First-principles data

formula; system; theory; remark; C-H distance in the transition state (breaking bond) [Å]; magnitude of the transition state's imaginary frequency (rigid slab) [cm-1]; net Bader charge on the adsorbate in the transition state [e]; zero-point correction to the forward barrier [eV]
reaction Rh(CH2CHCHCH2)(Cp)* → Rh(CH2CHCCH2)(Cp)* + H* on Rh(111) precovered with 10.2 O per nm²; 1.57 nm² surface supercell; rev-vdW-DF2; -; 1.73; 736; 0.39; -0.17
dissociation of adsorbed (CH₃)₃CNH₂ into adsorbed CH₃C(CH₂)(CH₃)NH₂ and H on Ir(111) with 1.9 preadsorbed Cp ligands per nm²; 1.61 nm² surface supercell; rev-vdW-DF2; the layer has a lower arrangement that the search missed; 1.48; 838; 0.14; -0.13
the reaction NiCp(NO)* → Ni(cyclo[CCHCHCHCH])(NO)* + H* on Ni/Si-terminated NiSi(111) precovered with 7.8 Ni per nm²; 1.16 nm² cell; rev-vdW-DF2; -; 1.70; 900; -0.89; -0.15
reaction Ru(EtCp)* → Ru(cyclo[C(CH2CH2)CHCHCHCH])* + H* on Al/Ru-terminated RuAl(110); -; rev-vdW-DF2; -; 1.59; 961; -0.60; -0.14